DFT results

α-cristobalite SiO2(101) with 4.9 single silanols per nm², C atom (bonded to 2 H and 2 C; one of 2 alike) of intact adsorbed Mg(EtCp)2, coverage 0.61 per nm² by r2SCAN on r2SCAN+rVV10 geometries → Bader charge of C (ground state) 0.06 e, Bader charge of C (with the core hole, counting its charge) -1.09 e, adsorbate's gain of Bader electrons with the core hole (which overstates the charge transfer) 0.05, range of the initial-state C 1s shifts over the like atoms (highest less lowest) 0.06 eV